DFT results

Task: estimate the DFT-r2SCAN result for Ca2PtP (#38).
Answer: C_abs/V of a small sphere in water (400–700 nm) 13 μm²/μm³ and C_abs/V of a small sphere in water (700–1350 nm) 8.6 μm²/μm³

Task: estimate the DFT-r2SCAN result for MnFe3 (#139).
Answer: C_abs/V of a small sphere in water (400–700 nm) 13 μm²/μm³ and C_abs/V of a small sphere in water (700–1350 nm) 3.1 μm²/μm³

Q: What does DFT-r2SCAN give for Mg14GaBi (P-6m2)?
A: The C_abs/V of a small sphere in water (400–700 nm) is 6.2 μm²/μm³ and the C_abs/V of a small sphere in water (700–1350 nm) is 1.7 μm²/μm³.

Q: What does DFT-r2SCAN give for ScMoCr4 (#216)?
A: The C_abs/V of a small sphere in water (400–700 nm) is 7.8 μm²/μm³ and the C_abs/V of a small sphere in water (700–1350 nm) is 2.1 μm²/μm³.